When Cd(BF4)I in C2/m is calculated with r2SCAN+rVV10, the formation energy is -2.4 eV/atom.
When Rh4Sb in I4/m, no. 87 is calculated with r²SCAN, the states at the Fermi level per eV per atom of its element (Rh 4d) is 1.38, the states at the Fermi level per eV per atom of its element (Sb 5s) is 0.031 and the states at the Fermi level per eV per atom of its element (Sb 5p) is 0.17.
We ran r²SCAN on LaZrRh in P4/nmm, no. 129 and found that its mean Bader charge (La) is 1.05 e, its mean Bader charge (Zr) is 1.28 e and its mean Bader charge (Rh) is -2.33 e.
When Fr2PoBr6 in Fm-3m is calculated with r2SCAN+rVV10, the field gradient Vzz (Fr) is 0.00 ×10²¹ V/m², the field gradient Vzz (Po) is 0.00 ×10²¹ V/m², the field gradient Vzz (Br) is 33.0 ×10²¹ V/m², the field gradient's asymmetry (Br) is 0.00, the quadrupole coupling size (Br) is 246 MHz and the highest NQR line (Br) is 123 MHz.